cubic SrTiO₃ (Pm-3m) with Y at 3.7% of the Sr positions and a dopant density of 6.2 × 10²⁰ /cm³ (neutral dopants arranged periodically, fixed undoped r2SCAN cell, without spin-orbit interaction) was studied in TASK on r²SCAN geometries (remark: not checked against measurements; forms that distort the whole host were lower), where its Fermi level above the conduction band edge (undoped host with as many electrons in jellium) equals 0.103 eV.